We ran SevenNet-l3i5 (machine-learned potential) on tetragonal UFe2Si2 (space group I4/mmm) (+0.75% biaxial strain in the (001) plane) and found that its lowest q = 0 optical phonon frequency ν_opt (minus sign if imaginary) is 91.39 cm⁻¹.
We ran MACE-MPA-0 (machine-learned potential) on MgCo2AsP (space group I4mm) and found that its C44 is 13.25 GPa, its VRH Poisson's ratio is 0.402, its longitudinal wave speed c_L in a polycrystal is 5.125 km s⁻¹, its transverse elastic wave velocity in the polycrystal is 2.074 km s⁻¹ and its θ_D^el is 290.6 K.
We ran HSE03 on orthorhombic Cd3HgSeS3 (space group Amm2) and found that its calculated electronic band gap is 1.08 eV.
When tetragonal Ba2Cd2AsSbF2 (space group P4mm) is calculated with PET-MAD-S 1.6 (machine-learned potential), the incompressibility is 44 GPa.